Compound & Space group & Functional & Theoretical band gap [eV] \\
\hline
GdNi4In & F-43m & PBEsol+U & 0.00 \\